Computed values

## LuScO3 (R3m), +3% uniaxial strain along [0001]
rev-vdW-DF2 results
strain-induced change in total energy: 6.672 meV per atom
σ_uniaxial (tensile > 0): 5.321 GPa

## orthorhombic Pb2ZrTiO6 (Pmm2), -0.8% biaxial strain parallel to (001)
DFT (PBEsol) results
strain-induced change in total energy: 0.995 meV per atom
average in-plane stress (σxx + σyy)/2 (tensile > 0): -1.379 GPa

## HfTiS2Se2, atomically thin sheet, in-plane εxx = εyy = -0.8%
r2SCAN meta-GGA results
strain-induced change in total energy: 1.484 meV per atom
avg. in-plane σ2D (tension > 0): -0.803 N/m

## CsCl-type AlPd, -0.8% [110] uniaxial strain
MEAM (force field) results
strain-induced change in total energy: 0.312 meV per atom
σ_uniaxial (tensile > 0): -0.938 GPa

## monoclinic LiCo3O6 (C2/m), +2% biaxial strain parallel to (001)
PET-OMat-S (machine-learned potential) results
strain-induced change in total energy: 8.257 meV per atom
average in-plane stress (σxx + σyy)/2 (tensile > 0): 6.432 GPa

## orthorhombic Ti3Sn, +2% strain along the [010] axis, no transverse cell relaxation
PET-OMat-S (machine-learned potential) results
strain-induced change in total energy: 3.470 meV per atom
σ_uniaxial (tensile > 0): 3.087 GPa

## hexagonal GaBNP (P-6m2), +2.4% biaxial strain parallel to (0001)
PBE+D4 results
strain-induced change in total energy: 28.92 meV per atom
average in-plane stress (σxx + σyy)/2 (tensile > 0): 12.45 GPa

## tetragonal LaFePtGe2 (I-4m2), +1.5% biaxial strain parallel to (001)
MACE-MPA-0 (machine-learned potential) results
strain-induced change in total energy: 2.879 meV per atom
average in-plane stress (σxx + σyy)/2 (tensile > 0): 1.626 GPa

## rhombohedral Bi2Sb2Se3Te3 (R3m), -1% biaxial strain parallel to (0001)
PBE+D4 results
strain-induced change in total energy: 1.507 meV per atom
average in-plane stress (σxx + σyy)/2 (tensile > 0): -0.817 GPa

## monoclinic SnSi3C2Ge2 (Cm), -2% [001] uniaxial strain
SevenNet-l3i5 (machine-learned potential) results
remark: doubtful: it relaxed to a cell whose proportions differ from the given one's by over 8%
strain-induced change in total energy: 2.698 meV per atom
σ_uniaxial (tensile > 0): -2.545 GPa

## YScIn2N4 (R-3m), -3% uniaxial strain along [11-20]
MACE-MPA-0 (machine-learned potential) results
strain-induced change in total energy: 8.924 meV per atom
σ_uniaxial (tensile > 0): -7.564 GPa

## orthorhombic Au3Cu4 (Imm2), -1% biaxial strain parallel to (001)
PET-OMAD-S (machine-learned potential) results
strain-induced change in total energy: 1.028 meV per atom
average in-plane stress (σxx + σyy)/2 (tensile > 0): -1.175 GPa